Simulation summary

methylated amorphous SiO2 with 2.8 Si-CH3/nm² and 1.4 OH/nm² (model of SiOCH), ethanol adsorbed, 1.45 nm² supercell, gas pressure 10 Pa
functional: transition-state theory on rev-vdW-DF2//r2SCAN+rVV10
remark: not checked against measurements; one patch of a glass that a learned potential made; the slab may have a lower form
log10 of the equilibrium fractional coverage by the intact molecule, ignoring reactions (250 °C): -6.1